Within LDA, SnPt3S8 (C2/m) (remark: doubtful: it includes the strain energy of another functional's geometry) is found to have a ΔH_f of -0.53 eV per atom. Mg5S2Te3 (I-4m2) was studied in vdW-DF-C09, where its ΔH_f equals -1.10 eV per atom. Within HSE, K3Br2ClF6 (C2/m) is found to have a ΔH_f of -1.79 eV per atom. VW2NbSi8 (P4/mmm) was studied in HSE, where its ΔH_f equals -0.42 eV per atom. Within BEEF-vdW, La2Pd3 (Immm) is found to have a ΔH_f of -0.79 eV per atom. Within LDA, Cu2HgSnSSe3 (Cm) is found to have a ΔH_f of -0.30 eV per atom. RuPdP (F-43m) was studied in GGA-PBEsol, where its ΔH_f equals -0.52 eV per atom. Within HSE, ZnAl2GeN4 (I-42m) is found to have a ΔH_f of -0.87 eV per atom. Within optPBE-vdW, Nb6PtAl (Pm-3) is found to have a ΔH_f of -0.31 eV per atom. Sn3GeSe4 (Pm) was studied in r²SCAN+rVV10, where its ΔH_f equals -0.40 eV per atom. Within PET-OMat-S (machine-learned potential), LaY2In3 (P4/mmm) is found to have a ΔH_f of -0.52 eV per atom. ZrPt2S2Se4 (Cm) was studied in HSE06+D3(BJ) (remark: doubtful: it includes the strain energy of another functional's geometry), where its ΔH_f equals -0.83 eV per atom. Hf3ZrRh2 (P4/mmm) was studied in LDA (remark: doubtful: it includes the strain energy of another functional's geometry), where its ΔH_f equals -0.61 eV per atom. TiWSi4 (F222) was studied in PET-OMat-S (machine-learned potential), where its ΔH_f equals -0.45 eV per atom. Within SevenNet-l3i5+D3(BJ) (machine-learned potential), WMo2S5Te (P3m1) is found to have a ΔH_f of -0.84 eV per atom. Ti2MoAl (Ama2) was studied in HSE, where its ΔH_f equals -0.25 eV per atom. Ti3ReNi2 (P4/mmm) was studied in r²SCAN, where its ΔH_f equals -0.42 eV per atom. Within GGA-PBEsol, Pb2MgS3 (P-3m1) is found to have a ΔH_f of -0.81 eV per atom. PbGe4Si (P3m1) was studied in MACE-MPA-0 (machine-learned potential), where its ΔH_f equals 0.15 eV per atom. Within MS-B86bl, Mn4CP (I422) is found to have a ΔH_f of 0.10 eV per atom. Ba2O8IBr3 (C2) was studied in GGA-PBEsol, where its ΔH_f equals -0.95 eV per atom. Within rSCAN, Sr2CaSnTeSe3 (Pm) (remark: doubtful: it includes the strain energy of another functional's geometry) is found to have a ΔH_f of -1.72 eV per atom. MgScCoNi3 (R3m) was studied in r²SCAN, where its ΔH_f equals -0.32 eV per atom. Within PET-MAD-S 1.6 (machine-learned potential), PbHgSTe (Cm) is found to have a ΔH_f of -0.34 eV per atom. Mg2STe (P3m1) was studied in PBEsol+D3, where its ΔH_f equals -1.09 eV per atom. Within r²SCAN+SOC, MgZn3Se2Te2 (Pm) (remark: doubtful: it includes the strain energy of another functional's geometry) is found to have a ΔH_f of -0.82 eV per atom. Within r²SCAN, Sc4SbS4 (I4/m) is found to have a ΔH_f of -1.92 eV per atom. Within r²SCAN+rVV10, CaB2SnO6 (R-3c) is found to have a ΔH_f of -2.67 eV per atom. Ta2P3 (P-6m2) was studied in rev-vdW-DF2, where its ΔH_f equals -0.66 eV per atom. LaIrGe (P-6m2) was studied in LDA (remark: doubtful: it includes the strain energy of another functional's geometry), where its ΔH_f equals -0.75 eV per atom. Within HSE, SiGe5P8 (Cc) is found to have a ΔH_f of 0.12 eV per atom. Within MS-PBEl, Pt4Cu (I4/m) is found to have a ΔH_f of -0.08 eV per atom.